Computed values

Compound, Space group, Functional, Result
NbVAg8, Cmmm, DFT-r2SCAN, calculated density 9.923 g/cm³; ⟨d_NN⟩ 2.788 angstrom; cell parameter a 3.995 angstrom; b-axis lattice constant 21.68 angstrom; unit cell dimension c 3.892 angstrom; mean distance d_avg of the 12 nearest atoms from the Ag site 2.885 angstrom
silver strontium cadmium chloride (Ag2SrCdCl6), R3, DFT-HSE06, calculated density 3.930 g/cm³; ⟨d_NN⟩ 2.674 angstrom; cell parameter a 6.990 angstrom; unit cell dimension c 18.83 angstrom; mean distance d_avg of the 6 nearest atoms from the Sr site 2.900 angstrom